DFT results

crystal	case	theory	remark	result
free-standing ZrO2 slab (parent phase: tetragonal P42/nmc, orientation: (100), cation layers: 8)	hkl in the 3.6 × 3.6 × 5.2 Å cell setting, 4 H2O/37 Å² adsorbed on each face	r2SCAN on r2SCAN+rVV10 geometries	not checked against measurements	ΔE vs. bulk m-phase (P21/c) and free H2O at 0 K -65.1 meV per cation; ΔE_bulk of the parent phase relative to the m-phase (P21/c) 79.8 meV per cation
m-Hf0.5Zr0.5O2 (111) slab in vacuum (P21/c, 8 cation layers)	alternating Hf/Zr layers, coverage of 4 H2O per 49 Å² surface cell on each side	r2SCAN+rVV10	not checked against measurements	ΔE vs. bulk m-phase (P21/c) and free H2O at 0 K -30.7 meV per cation